Computed values

At the transition-state theory on r²SCAN+rVV10 level, the reaction O-GaEt2* + O3 → O-GaEt(CH2CH2-OOOH)* (oxidant's insertion; following O-H* + GaEt3 → O-GaEt2* + C2H6; the grafted Ga is bonded to one O and one OH of the surface) on α-cristobalite SiO$_2$(101) with single silanols (one OH per surface Si) at 4.9 per nm² (lateral cell area of 1.63 nm²) (remark: not checked against measurements; a higher saddle may lie on the way; a lower path may exist; an electron probably moves on adsorption; one determinant describes ozone poorly; the surface has already gained unpaired spins) shows a log10 of the rate constant in s⁻¹ from the adsorbed state at 100 °C of 0.4, a log10 of the rate constant in s⁻¹ from the adsorbed state at 200 °C of 2.8, a log10 of the rate constant in s⁻¹ from the adsorbed state at 300 °C of 4.4 and a log10 of the rate constant in s⁻¹ from the adsorbed state at 400 °C of 5.5.

According to transition-state theory on r²SCAN+rVV10, the etch step (*Si)SiI3 → *SiI + SiI2(g) (SiI2 leaving; once the site has reacted with 2 HI) on Si(100)-(2×1), with one H on each dimer atom (1.18 nm² cell) (remark: this method missed its lab check on barriers; the products lie above the transition state) has a log10 of the barrier-crossing rate constant in s⁻¹ at 25 °C of -8.4, a log10 of the barrier-crossing rate constant in s⁻¹ at 250 °C of 0.9 and a log10 of the barrier-crossing rate constant in s⁻¹ at 600 °C of 5.8.